Calculated properties

1. InGa2Sb3 (C2/m): DFT (r2SCAN) enthalpy of formation -0.13 eV atom⁻¹
2. Mg2NF (R-3m, no. 166): rev-vdW-DF2 (remark: doubtful: it includes the strain energy of another functional's geometry) enthalpy of formation -1.84 eV atom⁻¹
3. SnInAu (Ima2, no. 46): PET-OMat-S (machine-learned potential) enthalpy of formation -0.14 eV atom⁻¹
4. barium arsenide (P-3m1, no. 164): DFT (r2SCAN) enthalpy of formation -1.32 eV atom⁻¹
5. In3Al2PAs4 (R3m): DFT (LDA) enthalpy of formation -0.29 eV atom⁻¹
6. ordered GaP0.5As0.5 (R-3m, no. 166): AM05 (remark: doubtful: it includes the strain energy of another functional's geometry) enthalpy of formation -0.22 eV atom⁻¹
7. Au2RhTa (P4/mmm, no. 123): hybrid DFT (HSE06) (remark: doubtful: it includes the strain energy of another functional's geometry) enthalpy of formation 0.03 eV atom⁻¹
8. VNbN2 (P3m1, no. 156): DFT (r2SCAN) enthalpy of formation -0.94 eV atom⁻¹
9. ScHf3N (Cmcm, no. 63): PET-OMAD-S (machine-learned potential) enthalpy of formation -0.78 eV atom⁻¹
10. Pt2Nb (Immm, no. 71): DFT-PBEsol enthalpy of formation -0.74 eV atom⁻¹
11. GaInPdRu (Pmmm, no. 47): TPSS enthalpy of formation -0.35 eV atom⁻¹
12. MoW2Ta (Imm2, no. 44): MACE-MPA-0 (machine-learned potential) enthalpy of formation -0.10 eV atom⁻¹
13. Ag2La3In (P4/mmm): DFT (r2SCAN) enthalpy of formation -0.39 eV atom⁻¹
14. MoCu3N4 (Pmn2_1, no. 31): r2SCAN+rVV10 enthalpy of formation 0.24 eV atom⁻¹
15. In2Co3Ge2 (Immm, no. 71): r2SCAN+rVV10 enthalpy of formation 0.09 eV atom⁻¹
16. BaNa4Sb2 (R-3m, no. 166): r2SCAN+D4 enthalpy of formation -0.76 eV atom⁻¹